DFT results

When the reaction SiN(CH3)2* + H* → HN(CH3)2* + Si* on Si-terminated C54-TiSi2(111) is calculated with rev-vdW-DF2 (remark: not checked against measurements; the surface itself rearranges), the reaction energy for separately adsorbed reactants and products is 0.07 eV.
When gaseous AlMe3 (name: trimethylaluminium (TMA)) is calculated with ωB97M-V without VV10//ωB97X-D3(BJ) (remark: not checked against measurements), the mean electronic polarisability at zero frequency is 9.89 Å³.
We ran r2SCAN+rVV10 on the reaction MoO2Cl2 → MoOCl2* + O* at a full inhibitor layer of pivalic acid (bound by tBuCOOH → C5H9O* + O* + ½ H2; 2.6 per nm²) on clean Mo(110) (simulation cell cross-section 1.54 nm²) (remark: not checked against measurements; from a constrained structure, not a true saddle; the inhibitors move aside, over an unknown barrier; the top may be a constrained point on the way into the layer) and found that its TS energy relative to separated reactants is -0.19 eV and its ΔE‡ shift of the TS level by the inhibitor (inhibited − uninhibited, best site on each) is 4.98 eV.
When the etch step (*Si)3SiF + HF(g) → (*Si)2SiF2 + *SiH (HF breaking the Si-Si back bond) on mono-H-terminated Si(111), one H per top-layer Si (1.15 nm^2 surface supercell) is calculated with ωB97M-V//r2SCAN+rVV10 (remark: r2SCAN+rVV10 missed its lab check on barriers), the intrinsic barrier from the adsorbed state is 2.00 eV, the TS energy relative to separated reactants is 1.73 eV and the Ea,rev is 2.39 eV.
We ran HSE06 on r2SCAN+rVV10 geometries on a free-standing (110) film of 6 cation layers cut from tetragonal (P42/nmc) HfO2 (indexed on a 3.6 × 3.6 × 5.2 Å cell, bare, held to its symmetry) (remark: not checked against measurements; keeps its phase only while its symmetry is held; the k-mesh can miss a band edge) and found that its two-surface average ionization energy (IE) is 8.23 eV, its average electron affinity (EA) of the top and bottom surfaces is 3.17 eV and its theoretical band gap (counting any surface states) is 5.05 eV.
We ran r²SCAN on a Si dangling bond (backed by two O and one Ge) with added H near the interface of SiO2 on Ge(001) (1.1 Å from interface 2 on the amorphous SiO2 side) (remark: one site in one model; a lower structure may be missing; the same calculation in HSE06 missed its lab check) and found that its binding energy Eb (> 0 if bound) with respect to the H interstitial 7.0 Å deep in Ge, for EF at the Ge VBM is 1.79 eV, its Eb (relative to H_i at 7.0 Å depth in Ge, EF = EV + Eg/2 of Ge, positive if bound) is 2.05 eV and its binding energy relative to interstitial H at a depth of 7.0 Å in the Ge (positive if bound) with the Fermi level at the Ge conduction band minimum is 2.16 eV.
When the Sc–Re pair (neutral atoms, isolated) (most stable electronic state found) is calculated with scalar-relativistic r2SCAN, the E(next) − E(lowest) for the electron configurations found at R = 0.3 Å is 0.44 eV, the E(next) − E(lowest) for the electron configurations found at R = 1.4 Å is 0.84 eV, the E(next) − E(lowest) for the electron configurations found at R = 1.5 Å is 0.14 eV, the E(next) − E(lowest) for the electron configurations found at R = 1.6 Å is 0.49 eV, the E(next) − E(lowest) for the electron configurations found at R = 1.8 Å is 0.21 eV and the E(next) − E(lowest) for the electron configurations found at R = 2 Å is 0.57 eV.
When substitutional titanium on the aluminum site in AlSb (aluminum antimonide) is calculated with HSE (remark: this method missed its lab check on levels), the zero-phonon line (ZPL) for hole capture at q = -1 is 0.94 eV.
When the gas-phase dissociation ZnEt(SiMe3)⁺ → Zn(SiMe3) + C2H5⁺ is calculated with ωB97M-V//ωB97X-D3(BJ) (remark: not checked against measurements), the energy change on dissociation at 0 K is 3.23 eV.
We ran one-shot HSE06 on r2SCAN+rVV10 orbitals and geometries on a free-standing (100) film of 6 cation layers cut from antipolar orthorhombic (Pbca) ZrO2 (indexed on a 10.1 × 5.3 × 5.1 Å cell, in-plane lattice relaxed, with areas as cut, bare) (remark: not checked against measurements) and found that its surface energy γ (mean of both faces) is 1.73 J/m^2, its relative energy with the bulk monoclinic (P21/c) phase set to zero is 537.0 meV per cation and its bulk energy difference ΔE, parent phase minus monoclinic (P21/c) phase is 54.5 meV per cation.
When amorphous HfO2 with one added Cu atom (EF = (E_VBM + E_CBM)/2) is calculated with PBEsol on r2SCAN geometries (remark: not checked against measurements; a learned potential made the glass), the equilibrium charge state is 1 e.
When neutral hydrolysis of the Si–C bond of the SiC or SiCO model cluster Si(OH)3-CH2SiH3 in water (1 further explicit water, in pure water, an alternative to the lowest path found, dissociative path) is calculated with PBE0-D3(BJ)/SMD//B3LYP-D4 (remark: this method missed its lab check; rough, as a constrained structure stands in for a saddle), the Gibbs free energy barrier at 25 °C (largest rise from the reactants or any preceding minimum) is 200.0 kJ/mol.
We ran r2SCAN with spin–orbit coupling on B2 IrAl in Pm-3m (remark: not checked against measurements) and found that its (ħω_p)² is 15.8 eV².
When HCl-adsorbed a-InGaZnO4 (12.0 HCl/nm², initially bare surface) (1.16 nm^2 surface supercell) is calculated with r2SCAN+rVV10 (remark: a rebuilt layer, which a real surface needn't reach; one patch of a glass that a learned potential made), the highest occupied energy level in the top half of the slab with respect to vacuum is -7.91 eV and the LUMO energy of the top half of the slab with respect to the vacuum level is -4.67 eV.
When an As dangling bond (backed by one As, one Ga and one In) with added F near the interface of Al2O3 on As-terminated In0.5Ga0.5As(001) (top interface Al2O3/In0.5Ga0.5As(001) with As termination, no. 1, 0.9 Å on the In0.5Ga0.5As side) is calculated with HSE (remark: one site in one model; the site was built around H, so may be tight; a lower structure may be missing; the passivant doesn't stay bonded at the defect; the defect moves or rebonds away from this site; not checked against measurements), the binding energy (positive if bound) relative to interstitial F 8.6 Å into the In0.5Ga0.5As (Fermi level at mid-gap of In0.5Ga0.5As) is 2.24 eV and the binding energy (positive if bound) relative to interstitial F 8.6 Å into the In0.5Ga0.5As (Fermi level at the CBM of In0.5Ga0.5As) is 2.15 eV.
When the gas-phase ion-pair formation e⁻ + MoCpF2 → MoCpF⁺ + F⁻ + e⁻ is calculated with ωB97M-V//ωB97X-D3(BJ) (remark: not checked against measurements; a ground state's spin is unsure), the thermochemical threshold at 0 K is 8.17 eV.